Simulation summary

formula & case & method & remark & result \\
\hline
SiH3SiH2 on Ru(10-15) & - & rev-vdW-DF2 & this method missed its lab check; an adsorbate has partly split; some starts fell apart, so it may be short-lived & formation energy referenced to gas-phase SiH4 and H2 -4.10 eV \\
interstitial F in amorphous In-Ga oxide (In:Ga = 1:2) & at a site where it rests at charge -1 as a fluoride ion, with F bonded to Ga at 1.91 Å, Ga at 2.29 Å, Fermi level at the conduction band minimum, against ½F2 & r2SCAN meta-GGA & a learned potential made the glass; not checked against measurements; one site in one model & formation energy in charge state -1 -3.27 eV \\
cyclo[CCHCHCHCH] adsorbed on Si-terminated C54-TiSi2(111) precovered with 2.2 Ti(Cp) per nm² & slab area 1.82 × 10⁻¹⁴ cm² per cell & r2SCAN+rVV10//rev-vdW-DF2 & the same calculation in rev-vdW-DF2 missed its lab check on clean surfaces & formation energy referenced to gas-phase CH4 and H2 7.17 eV \\
IrCl(CO)(ads) on IrAl(110) with Al/Ir termination & - & optB88-vdW//rev-vdW-DF2 & the same calculation in rev-vdW-DF2 missed its lab check & formation energy referenced to solid Ir and gas-phase CH4, H2O, HCl and H2 0.50 eV \\
atomic H adsorbed on Al/Ni-terminated NiAl(110) precovered with 8.5 CH3 per nm² & slab area 0.94 × 10⁻¹⁴ cm² per cell & RPBE//rev-vdW-DF2 & the same calculation in rev-vdW-DF2 missed its lab check on clean surfaces & E_f [reference species: H2(g)] -0.05 eV; adsorption energy penalty vs. the clean surface (positive = weaker binding) 0.13 eV \\
cyclo[CH(SiH2)CHCHCHCH] adsorbed on Ni/Si-terminated NiSi(010) (axes b < a < c) & - & optB88-vdW//rev-vdW-DF2 & the same calculation in rev-vdW-DF2 missed its lab check & ΔE_form with SiH4, CH4 and H2 gases as the energy reference 3.48 eV \\
interstitial O in amorphous InGaZnO4 (cooled at 3 K/ps) & at a site where it rests at charge 0 as a peroxide ion, with O bonded to Ga at 1.89 Å, Zn at 2.01 Å, Ga at 2.27 Å, and O bonded to Ga at 1.96 Å, Zn at 2.26 Å, Fermi level at the conduction band minimum, against ½O2 & HSE06 (relaxed in HSE06) & a learned potential made the glass; not checked against measurements, and a related check on crystals missed; one site in one model & formation energy in charge state 0 1.21 eV; formation energy in charge state -1 0.18 eV; formation energy in charge state -2 -0.79 eV \\
C adatom on Rh(111) precovered with 4.0 C atoms per nm² & slab area 1.01 × 10⁻¹⁴ cm² per cell & rev-vdW-DF2 & this method missed its lab check on clean surfaces & formation energy referenced to gas-phase CH4 and H2 2.04 eV; adsorption energy penalty vs. the clean surface (positive = weaker binding) 0.64 eV \\
Al(CH3CH(CH2)CH3)F fragment adsorbed on the (110) surface of CoAl terminated by both aluminum and cobalt & - & optB88-vdW//rev-vdW-DF2 & the same calculation in rev-vdW-DF2 missed its lab check & formation energy w.r.t. Al(s) + CH4(g) + HF(g) + H2(g) -0.78 eV \\
Al(CH2CHCH2)(N(CH3)2)/RhAl(110) (Al/Rh termination) & - & r2SCAN+rVV10//rev-vdW-DF2 & the same calculation in rev-vdW-DF2 missed its lab check & formation energy w.r.t. Al(s) + CH4(g) + NH3(g) + H2(g) 2.75 eV \\
atomic H adsorbed on Mo(110) precovered with 11.4 O per nm² & 1.75 nm² cell & optB88-vdW//rev-vdW-DF2 & the same calculation in rev-vdW-DF2 missed its lab check on clean surfaces; the layer has a lower arrangement that the search missed & E_f [reference species: H2(g)] -0.40 eV \\
O-vacancy defect near the interface between Al2O3 and Al0.25Ga0.75N(0001) & 0.8 Å into the amorphous Al2O3 from interface 1, the Ga face, (0001), of Al0.25Ga0.75N against Al2O3, at a site bonded to 2 Al + 1 Ga, Fermi level at the VBM of Al0.25Ga0.75N, against O2 molecules & HSE06 hybrid DFT & one site in one model; not checked against measurements & defect formation energy in charge state +1 2.94 eV; defect formation energy in charge state 0 5.26 eV \\
H2O impurity (one molecule, intact or as two OH) in amorphous 1:1:2 In-Ga-Zn oxide & at a site beside a void where it rests at charge 0 as two hydroxyls, with O bonded to Ga at 1.91 Å, In at 2.13 Å, and O bonded to Zn at 1.98 Å, In at 2.21 Å, Fermi level at the conduction band minimum, against water vapour & HSE06 hybrid DFT & a learned potential made the glass; not checked against measurements, and a related check on crystals missed; without dispersion; one site in one model; includes a lasting rearrangement of the glass & formation energy in charge state 0 -1.07 eV \\
interstitial H in amorphous In-Zn oxide (In:Zn = 2:1) & mean over sites, Fermi level at the conduction band minimum, against ½H2 & HSE06 (relaxed in HSE06) & a learned potential made the glass; not checked against measurements & formation energy in charge state +1 -1.20 eV \\
a-In-Ga-Zn-O (In:Ga:Zn = 1:1:4) containing an O_i defect & at a site where it rests at charge 0 as a peroxide ion, with O bonded to Zn at 2.09 Å, Zn at 2.48 Å, In at 2.58 Å, and O bonded to Zn at 2.07 Å, In at 2.20 Å, In at 2.23 Å, Fermi level at the conduction band minimum, against ½O2 & r2SCAN meta-GGA & a learned potential made the glass; not checked against measurements, and a related check on crystals missed; a single hole may be bound too weakly; one site in one model & formation energy in charge state -1 0.09 eV \\
SiBr3 adsorbed on Si-terminated TiSi(210) (axes b < c < a) & - & optB88-vdW//rev-vdW-DF2 & the same calculation in rev-vdW-DF2 missed its lab check; some starts fell apart, so it may be short-lived & ΔE_form with HBr, SiH4 and H2 gases as the energy reference -4.33 eV \\
CH adsorbed on the nitrogen-terminated (10-11) face of epsilon-phase TaN & - & RPBE//rev-vdW-DF2 & the same calculation in rev-vdW-DF2 missed its lab check & formation energy referenced to gas-phase CH4 and H2 0.55 eV \\
hydrogen interstitial (H_i) in amorphous In-Ga oxide with In:Ga = 1:5 & averaged over sites, EF = CBM, ½H2 reference & r2SCAN meta-GGA & a learned potential made the glass; not checked against measurements & formation energy in charge state +1 -0.39 eV; E_f (q = -1, hydride only at q = -1) 0.99 eV \\
molecule of O2 occupying an interstice in an amorphous oxide of Ga and Zn in the atomic ratio 1:2 & vs. gas-phase O2, Fermi level set to the CB edge, site by a void, relaxed structure for q = 0: triplet O2, zero metal coordination on each O & DD-PBE0 & a learned potential made the glass; not checked against measurements, and a related check on crystals missed; without dispersion; one site in one model & formation energy in charge state 0 0.34 eV; formation energy in charge state -1 -0.84 eV; formation energy in charge state -2 -2.13 eV \\
(N2)_i in amorphous In–Ga–Zn–O (In:Ga:Zn = 10:1:1) & void-adjacent site, q = 0 geometry: N2 molecule, no metal bond on one N, d(N–Zn) = 2.32 Å for the other, EF = E_CBM, referenced to gas-phase N2 & HSE06 hybrid DFT & a learned potential made the glass; not checked against measurements; without dispersion; one site in one model & formation energy in charge state 0 2.01 eV \\
CH2CH(O)CHC on Ir(111) & - & RPBE//rev-vdW-DF2 & the same calculation in rev-vdW-DF2 missed its lab check & ΔE_form with CH4, H2O and H2 gases as the energy reference 5.78 eV \\
a-In-Ga-Zn-O (In:Ga:Zn = 2:1:3) containing an H_i defect & mean over 4 sites with 1 In + 1 Zn around the site, Fermi level at the conduction band minimum, against ½H2 & HSE06 hybrid DFT & a learned potential made the glass; not checked against measurements & E_f (q = -1, hydride only at q = -1) 1.20 eV \\
SiCl2CH3 adsorbed on the Si-terminated (112) surface of tetragonal WSi2 & - & r2SCAN+rVV10//rev-vdW-DF2 & the same calculation in rev-vdW-DF2 missed its lab check; some starts fell apart, so it may be short-lived & E_form using CH4, SiH4, HCl and H2 gases as references -2.75 eV \\
BOCH(CH2N(CH3)2)(CH3) adsorbate on the Ni(111) slab & - & rev-vdW-DF2 & this method missed its lab check & formation energy, gas references BH3, H2O, CH4, NH3 and H2 1.16 eV \\